Computed values

## gas-phase reaction TiPhCl3 → TiCl3 + Ph
ωB97M(2)//PBE0-D3(BJ) results
remark: not checked against measurements
bond-breaking enthalpy at 298 K: 266.7 kJ/mol